Ca2Au3Zn (Cm) was studied in r²SCAN, where its bulk modulus B equals 71 GPa.